We ran r2SCAN on Ag6AuZn2 (C2/m, #12) and found that its elastic tensor component C46 is 2.6 GPa.
We ran r2SCAN on ThB12 (Fm-3m) and found that its elastic tensor component C11 is 483 GPa, its elastic tensor component C12 is 110 GPa and its elastic tensor component C44 is 245 GPa.
We ran r²SCAN+rVV10 on C4H8CuN2O6 (P21/c, #14) and found that its elastic tensor component C46 is -5.2 GPa.
When IrF4 (P212121, #19) is calculated with r2SCAN, the elastic tensor component C11 is 71.4 GPa, the elastic tensor component C12 is 28.5 GPa, the elastic tensor component C13 is 32.4 GPa, the elastic tensor component C22 is 67.5 GPa, the elastic tensor component C23 is 33.4 GPa and the elastic tensor component C33 is 72.9 GPa.
When Gd3WB7 (Cmcm, #63) is calculated with r2SCAN, the elastic tensor component C44 is 156 GPa, the elastic tensor component C55 is 179 GPa and the elastic tensor component C66 is 143 GPa.
We ran r²SCAN+rVV10 on Ge3TeSe2 (Cmc21, #36) (remark: elastically unstable) and found that its elastic tensor component C44 is -2.5 GPa, its elastic tensor component C55 is 12.5 GPa and its elastic tensor component C66 is -4.9 GPa.
We ran r2SCAN on LaY15O24 (C2, #5) and found that its elastic tensor component C44 is 74.3 GPa, its elastic tensor component C55 is 53.1 GPa, its elastic tensor component C66 is 68.5 GPa, its elastic tensor component C15 is -0.3 GPa, its elastic tensor component C25 is 0.0 GPa and its elastic tensor component C35 is -0.1 GPa.
When TeO3 (Pnma) is calculated with r2SCAN, the elastic tensor component C11 is 283 GPa, the elastic tensor component C12 is -16.1 GPa, the elastic tensor component C13 is 119 GPa, the elastic tensor component C22 is 464 GPa, the elastic tensor component C23 is -48.6 GPa and the elastic tensor component C33 is 223 GPa.
When Cu2SiSe2S (Cmc21, #36) is calculated with r2SCAN, the elastic tensor component C11 is 121 GPa, the elastic tensor component C12 is 58.3 GPa, the elastic tensor component C13 is 43.4 GPa, the elastic tensor component C22 is 125 GPa, the elastic tensor component C23 is 44.3 GPa and the elastic tensor component C33 is 154 GPa.
When MgRh6SiAs3 (P-6m2, #187) is calculated with r2SCAN, the elastic tensor component C11 is 310 GPa, the elastic tensor component C12 is 146 GPa, the elastic tensor component C13 is 156 GPa, the elastic tensor component C33 is 257 GPa and the elastic tensor component C44 is 58.0 GPa.
When Ca3Zn3Al8 (Immm, #71) is calculated with r2SCAN, the elastic tensor component C44 is 53.4 GPa, the elastic tensor component C55 is 44.3 GPa and the elastic tensor component C66 is 43.2 GPa.
We ran r2SCAN on BaCr2S4 (Pmmn, #59) and found that its elastic tensor component C44 is 23.8 GPa, its elastic tensor component C55 is 40.4 GPa and its elastic tensor component C66 is 15.8 GPa.
When C7H6CoN4 (C2/c, #15) is calculated with r²SCAN+rVV10, the elastic tensor component C46 is 0.0 GPa.
When HgBeS2 (P-4m2) is calculated with r2SCAN, the elastic tensor component C11 is 120 GPa, the elastic tensor component C12 is 35.0 GPa, the elastic tensor component C13 is 62.7 GPa, the elastic tensor component C33 is 121 GPa, the elastic tensor component C44 is 36.2 GPa and the elastic tensor component C66 is 20.7 GPa.
When DyAgSi (P-62m) is calculated with r2SCAN, the elastic tensor component C11 is 163 GPa, the elastic tensor component C12 is 53.0 GPa, the elastic tensor component C13 is 67.0 GPa, the elastic tensor component C33 is 172 GPa and the elastic tensor component C44 is 72.8 GPa.
We ran r2SCAN on La6CoRh2Pd (R3, #146) and found that its elastic tensor component C15 is 2.9 GPa.
We ran r²SCAN+rVV10 on CuHg2InSe4 (Cm, #8) and found that its elastic tensor component C11 is 83.3 GPa, its elastic tensor component C12 is 38.7 GPa, its elastic tensor component C13 is 44.1 GPa, its elastic tensor component C22 is 76.9 GPa, its elastic tensor component C23 is 42.9 GPa and its elastic tensor component C33 is 72.2 GPa.
When Rh2SnSb (P21/m, #11) is calculated with r2SCAN, the elastic tensor component C44 is 65.1 GPa, the elastic tensor component C55 is 92.0 GPa, the elastic tensor component C66 is 98.9 GPa, the elastic tensor component C15 is 3.2 GPa, the elastic tensor component C25 is -2.4 GPa and the elastic tensor component C35 is -1.8 GPa.
We ran r2SCAN on Ca7Pd2Au2 (Imm2) and found that its elastic tensor component C44 is 13.1 GPa, its elastic tensor component C55 is 23.7 GPa and its elastic tensor component C66 is 21.9 GPa.
We ran r2SCAN on Pd2AlSn4 (R-3m, #166) and found that its elastic tensor component C11 is 116 GPa, its elastic tensor component C12 is 78.6 GPa, its elastic tensor component C13 is 58.2 GPa, its elastic tensor component C33 is 147 GPa, its elastic tensor component C44 is 34.7 GPa and its elastic tensor component C14 is -0.8 GPa.
We ran r²SCAN+rVV10 on K3GeSe3 (C2/m, #12) and found that its elastic tensor component C46 is -1.6 GPa.
We ran r²SCAN+rVV10 on RbLi2BiCl6 (R-3) and found that its elastic tensor component C15 is 2.3 GPa.
We ran r2SCAN on Ta3NbGa2C2 (P3m1) and found that its elastic tensor component C11 is 342 GPa, its elastic tensor component C12 is 109 GPa, its elastic tensor component C13 is 155 GPa, its elastic tensor component C33 is 321 GPa, its elastic tensor component C44 is 152 GPa and its elastic tensor component C14 is -0.5 GPa.
We ran r²SCAN+rVV10 on C11H8O4 (P-1, #2) and found that its elastic tensor component C45 is 8.1 GPa, its elastic tensor component C46 is 2.8 GPa and its elastic tensor component C56 is 1.0 GPa.
When TeO2 (P-1, #2) is calculated with r²SCAN+rVV10, the elastic tensor component C24 is 9.6 GPa, the elastic tensor component C25 is 9.9 GPa, the elastic tensor component C26 is -2.4 GPa, the elastic tensor component C34 is -5.9 GPa, the elastic tensor component C35 is 15.0 GPa and the elastic tensor component C36 is -10.7 GPa.
We ran r2SCAN on Ca5Cu2Au (I4/mcm, #140) and found that its elastic tensor component C11 is 59.2 GPa, its elastic tensor component C12 is 24.9 GPa, its elastic tensor component C13 is 29.4 GPa, its elastic tensor component C33 is 47.3 GPa, its elastic tensor component C44 is 17.1 GPa and its elastic tensor component C66 is 17.6 GPa.
When Sc6ZrS8 (Fm-3m) is calculated with r2SCAN, the elastic tensor component C11 is 222 GPa, the elastic tensor component C12 is 32.2 GPa and the elastic tensor component C44 is 42.6 GPa.
We ran r2SCAN on Sr2NiPdAs4 (Amm2) and found that its elastic tensor component C44 is 42.3 GPa, its elastic tensor component C55 is 26.5 GPa and its elastic tensor component C66 is 23.1 GPa.
We ran r2SCAN on Pd2P2O7 (C2/m, #12) and found that its elastic tensor component C11 is 104 GPa, its elastic tensor component C12 is 59.3 GPa, its elastic tensor component C13 is 72.1 GPa, its elastic tensor component C22 is 280 GPa, its elastic tensor component C23 is 108 GPa and its elastic tensor component C33 is 129 GPa.
We ran r²SCAN+rVV10 on Ba11Nb6S28 (P1, #1) and found that its elastic tensor component C24 is 1.1 GPa, its elastic tensor component C25 is -0.5 GPa, its elastic tensor component C26 is -1.1 GPa, its elastic tensor component C34 is 2.0 GPa, its elastic tensor component C35 is -0.4 GPa and its elastic tensor component C36 is 0.4 GPa.
When BaPtZn2Ge (I4mm, #107) is calculated with r2SCAN, the elastic tensor component C11 is 118 GPa, the elastic tensor component C12 is 30.6 GPa, the elastic tensor component C13 is 64.7 GPa, the elastic tensor component C33 is 117 GPa, the elastic tensor component C44 is 35.7 GPa and the elastic tensor component C66 is 17.4 GPa.
When Chevrel-phase TmMo6S8 is calculated with r2SCAN, the elastic tensor component C15 is 5.9 GPa.